First-principles data

At the SG4 level, Au1 Mg4 Pd5 (P4/mmm) (remark: doubtful: it includes the strain energy of another functional's geometry) shows a formation energy of -0.6 eV atom⁻¹.

According to vdW-DF2, Zn_Cu in Au5 Bi1 Cu1 (P4/mmm) (on 1 of 4 sublattice sites) has an average DOS within approximately ±0.4 eV of the Fermi level of 0.353 states/eV per atom.

At the DFT-r2SCAN level, Cd_Ga (site 1 of 2) in Ga1 In1 N3 Sc1 (C2/m) (on 1 of 4 sublattice sites) shows a calculated widest gap in the density of states around E_F of 1.588 eV and a calculated energy gap between occupied and unoccupied states of 0.000 eV.

At the MACE-MPA-0 (machine-learned potential) level, Ba1 In1 O6 Te1 (P312) (remark: without LO-TO splitting) shows a highest Γ-point phonon frequency of 599 cm-1.

At the r2SCAN+SOC level, Pd2In3 (P-3m1) shows an average DOS within approximately ±0.4 eV of the Fermi level of 0.266 states/eV per atom.

According to DFT-HSE06, a (11-20)-oriented Pb1 Se2 Sn1 surface (R-3m) (8.5 Å thin film) has an ionization energy of 4.7 eV.

At the DFT-r2SCAN level, neutral v_O (6-fold site) in Ca1 O2 Zn1 (Pnma) (32-atom supercell, elemental reference states) shows an E_f of 5.2 eV.

At the HISS level, a (110)-oriented Co1 Ta1 surface (Cmcm) (12.7 Å thin film) shows an average DOS within approximately ±0.2 eV of the Fermi level of 0.586 states/eV per atom.

At the DFT-PBEsol level, the (010) surface of InGaAs2 (Pmc21) (7.2 Å film) shows an ionization energy of 4.9 eV.

At the PET-OMAD-S (machine-learned potential) level, Pb_W in MoPt2-type WPt2 (on 1 of 9 sublattice sites) shows a substitutional energy of 2.3 eV.

At the DFT-HSE06 level, Na_Li (site 2 of 2) in Cs2 Ga1 Li3 O4 (Ibam) (on 1 of 12 sublattice sites) shows a calculated widest gap in the density of states around E_F of 5.379 eV and a calculated energy gap between occupied and unoccupied states of 5.379 eV.

At the DFT-PBEsol level, Cd_Tl (3-fold site) in Nb1 O4 Tl3 (Imm2) (on 1 of 12 sublattice sites) shows a cell spin magnetic moment of 1 μ_B and a maximum local spin moment of 0.118 μ_B.